DFT results

silicon carbide (space group F-43m), interstitial sodium at the 30° Shockley partial with an silicon core, Burgers vector 1/6⟨112⟩, line along ⟨110⟩, glide plane (111), core structure: glide set, with its core atoms paired along the line, one defect per 12.3 Å of line
functional: r²SCAN
nearest-neighbour distance of Na in the bulk, charge state +1: 1.99 Å
Löwdin partial charge of Na in the bulk for the +1 charge state: 0.80 e